Simulation summary

When the reaction CH3CH2OH* → CH2CH2OH* + H* on Ru(0001) precovered with 1.9 (MeCp) per nm² (1.59 nm² cell) is calculated with r2SCAN+rVV10//rev-vdW-DF2 (remark: the same calculation in rev-vdW-DF2 missed its lab check on clean surfaces' barriers; any barrier to entering the layer is left out), the transition-state energy relative to the gas-phase reactant is 0.02 eV.